We ran hybrid DFT (HSE06) on hexagonal CaHOBr (P6$_3$mc, no. 186) and found that its calculated smallest direct gap is 5.802 eV and its hole mass (harmonic mean over directions) is 1.028 m_e.
When monoclinic SnSTe (Pm, no. 6) (ordering with Pm symmetry, 43% of pairs unlike) is calculated with hybrid DFT (HSE06) (remark: doubtful: a label or description may not fit the structure that was computed), the density of states within about 0.4 eV of the Fermi level is 0.159 states/eV per atom.
When hexagonal ordered ScAs$_{0.5}$Sb$_{0.5}$ (P6$_3$/mmc, no. 194) is calculated with HSE03, the calculated band gap is 0.00 eV.
We ran rMS-RPBEl on orthorhombic Na$_2$CoS$_2$ (Ibam, no. 72) and found that its net moment is 0.60 μB per atom.